With r²SCAN+rVV10 shifted to the HSE06 gap, we obtain for BaAgAuGeS4 (C2) a computed onset above band gap of 1.19 eV, an onset of direct absorption at 10 per μm of 3.30 eV, a direct absorption at 589 nm of 0.37 per μm and an efficiency of an ideal solar cell 0.5 μm thick by direct absorption of 11.7 %. With r2SCAN meta-GGA, we obtain for YCo₄Si (#187) a site moments (Y) of -0.24 μB. With r2SCAN meta-GGA, we obtain for Ba₆Pt₂Zn (#162) a magnetisation of 0.002 T and a spin polarisation at Fermi level of -3 %. Calculations on FrZnNiF₆ (#74) with r²SCAN+U yield an electron density of states mass of 10 m_e, an effective density of conduction states at 300 K of 8.1e+20 per cm³, a distance to the next conduction band of its spin of 0.00 eV, a hole mass of 5.4 m_e, a hole density of states mass of 6.4 m_e and an effective density of valence states at 300 K of 4e+20 per cm³. Calculations on Ba₂Pd₄Sn₃ (#64) with r2SCAN meta-GGA yield an electrons per atom (filled shells, Sn 5p) of 2.9 and a band centre from the Fermi level (filled shells, Sn 5p) of -2.63 eV. Calculations on Na₃FeIn₂O₆ (#12) with r²SCAN+U yield a computed least direct gap of 2.68 eV. With r²SCAN+rVV10, we obtain for MnTeS₄ (#10) an elastic constant (C44) of 8.5 GPa, an elastic constant (C55) of 11.4 GPa, an elastic constant (C66) of 46.8 GPa, an elastic constant (C15) of 6.1 GPa, an elastic constant (C25) of -5.4 GPa and an elastic constant (C35) of 0.4 GPa. With HSE06 hybrid DFT, we obtain for La₂OS₂ (#36) a computed band gap of 3.08 eV. With r2SCAN meta-GGA, we obtain for CaMnAl4 (Pmma) a plasma frequency of 3.27 eV, a rms Fermi velocity of 4.32 ×10⁵ m/s, a resistivity times mean free path of 23.2 ×10⁻¹⁶ Ω m², a lowest plasma frequency of 3.15 eV, a highest plasma frequency of 3.48 eV and a resistivity times mean free path along best axis of 22.2 ×10⁻¹⁶ Ω m². With HSE06 hybrid DFT, we obtain for PbCl2-type barium chlorobromide a computed band gap of 5.97 eV. Calculations on Sc₂MgCoC (#123) with r2SCAN meta-GGA yield a field gradient Vzz (C) of -1.96 ×10²¹ V/m² and a field gradient's asymmetry (C) of 0.00. With r²SCAN with spin–orbit coupling, we obtain for LaNb₂O₆Cl (#62) a valence spin splitting of 0.00 meV, a valence spin splitting coefficient α of 0.00 eV Å, a conduction spin splitting of 0.00 meV and a conduction spin splitting coefficient α of 0.00 eV Å. Calculations on Y₂IrSn₂ (#12) with r2SCAN meta-GGA yield an absorption of a small sphere in water (400 to 700 nm) of 15 μm²/μm³ and an absorption of a small sphere in water (700 to 1350 nm) of 6.2 μm²/μm³. Calculations on Sr₂Au₄Zn₃Al (#115) with r2SCAN meta-GGA yield a nearest neighbours (Au–Zn) of 2.57 Å, a nearest neighbours (Au–Al) of 2.61 Å and a nearest neighbours (Sr–Au) of 3.37 Å. Calculations on BaAu₂SnS₄ (#23) with r²SCAN+rVV10 yield a bulk over shear modulus of 3.00, a longitudinal sound speed of 2.86 km/s, a transverse sound speed of 1.38 km/s, a mean sound speed of 1.55 km/s, a Debye temperature of 155 K and a minimum lattice thermal conductivity of 0.36 W/(m K). With r2SCAN meta-GGA, we obtain for TlEuMo₂O₈ (#60) an electrons per atom (filled shells, Tl 6s) of 1.9, a band centre from the valence band top (filled shells, Tl 6s) of -1.95 eV, an electrons per atom (filled shells, Tl 6p) of 0.4, a band centre from the valence band top (filled shells, Tl 6p) of -2.83 eV, an electrons per atom (filled shells, Eu 5d) of 1.1 and a band centre from the valence band top (filled shells, Eu 5d) of -3.27 eV. Calculations on Mg₅ZnGa (#123) with r2SCAN meta-GGA yield a unscreened plasma energy of free electrons of 7.28 eV, a least unscreened plasma energy over polarisations of 7.11 eV, a lowest plasmon of 11.69 eV, a plasmonic quality −ε1/ε2 at 633 nm of 1.4, a sunlight absorbed by an opaque piece of 19 % and a daylight through a 10 nm film of 20 %. With r2SCAN meta-GGA, we obtain for SrEuSi₂N₄ (#82) a mean electron mass of 1.70 electron masses. Calculations on PtCuAuIn (#119) with r2SCAN meta-GGA yield a resistivity times mean free path along worst axis of 13.2 ×10⁻¹⁶ Ω m². Calculations on BaPdCuSb₂ (#129) with r2SCAN meta-GGA yield a bulk modulus of 70 GPa. Calculations on pyrochlore-type PbTcO₃ with r2SCAN meta-GGA yield a mean spins with what they induce (Tc) of 2.51 μB. With r2SCAN meta-GGA, we obtain for Hf₂TiNbC₄ (#10) a nearest neighbours (Ti–C) of 2.23 Å, a nearest neighbours (Nb–C) of 2.24 Å and a nearest neighbours (Hf–C) of 2.29 Å. With r²SCAN+rVV10, we obtain for NaAcPo₂ (#166) a hole mass (in the ab plane) of 1.6 m_e and a hole mass (along c) of 0.35 m_e. With r2SCAN meta-GGA, we obtain for Ba₃Al₂Ge₄ (#12) a field gradient Vzz (Al) of 1.44 ×10²¹ V/m², a field gradient's asymmetry (Al) of 0.91, a quadrupole coupling size (Al) of 5.11 MHz and a highest NQR line (Al) of 1.37 MHz.